{"compound": "a-InGaZnO (In:Ga:Zn = 1:2:1)", "system": "Zn atom (with a share of the trapped electrons; neighbours O at 1.97, 2.03 and 2.28 Å; nearest metal Ga at 2.36 Å; 2.78 Å from the defect) at interstitial H (charge -1; as a hydroxyl; nearest metals Zn at 2.2 Å, Ga at 2.2 Å, In at 2.7 Å, Zn at 2.8 Å and Ga at 3.1 Å)", "method": "DFT-r2SCAN", "remark": "not checked against measurements; a learned potential made the glass; metals trap two of the electrons, and in HSE06 such forms are almost never as stable as charge +1; without the cell's charged background, about 0.2 eV higher per unit of positive charge; with the core hole its sign may differ", "initial-state Zn 1s core-level binding energy shift relative to the Zn average in the defect-free film [eV]": 0.49, "initial-state contribution to the Zn 1s binding energy shift, referenced to the same atom with no defect present [eV]": 0.38}
{"compound": "non-crystalline In-Zn oxide of metal composition In:Zn = 1:5", "system": "Zn atom (bonded to 4 O; 2.81 Å from the defect) at an O vacancy holding one H (charge +1; as H on metal; the missing O was bonded to 2 In and 2 Zn; nearest metals Zn at 2.0 Å, In at 2.2 Å, Zn at 2.3 Å, In at 2.4 Å and In at 2.8 Å)", "method": "DFT-r2SCAN", "remark": "not checked against measurements; a learned potential made the glass; without the cell's charged background, about 0.2 eV higher per unit of positive charge; with the core hole its sign may differ", "initial-state Zn 1s core-level binding energy shift relative to the Zn average in the defect-free film [eV]": 0.07, "initial-state contribution to the Zn 1s binding energy shift, referenced to the same atom with no defect present [eV]": 0.12}
{"compound": "a-InGaZnO (In:Ga:Zn = 2:3:1)", "system": "Zn atom (bonded to 4 O; 3.89 Å from the defect) at an O vacancy (charge +2; the missing O was bonded to 1 In and 2 Ga; nearest metals Ga at 2.0 Å, In at 2.0 Å, Ga at 3.0 Å, Ga at 3.1 Å and Ga at 3.5 Å)", "method": "DFT-r2SCAN", "remark": "not checked against measurements; a learned potential made the glass; without the cell's charged background, about 0.2 eV higher per unit of positive charge; with the core hole its sign may differ", "initial-state Zn 1s core-level binding energy shift relative to the Zn average in the defect-free film [eV]": -0.12, "initial-state contribution to the Zn 1s binding energy shift, referenced to the same atom with no defect present [eV]": -0.05}
{"compound": "non-crystalline InGaZnO4 formed by cooling at 3 kelvin per picosecond", "system": "Zn atom (bonded to 4 O; 2.86 Å from the defect) at interstitial H (charge +1; as a hydroxyl; nearest metals Ga at 2.3 Å, Ga at 2.6 Å, In at 2.8 Å, Zn at 2.9 Å and In at 3.0 Å)", "method": "DFT-r2SCAN", "remark": "not checked against measurements; a learned potential made the glass; includes a lasting rearrangement of the glass; without the cell's charged background, about 0.2 eV higher per unit of positive charge; with the core hole its sign may differ", "initial-state Zn 1s core-level binding energy shift relative to the Zn average in the defect-free film [eV]": 0.10, "initial-state contribution to the Zn 1s binding energy shift, referenced to the same atom with no defect present [eV]": -0.13}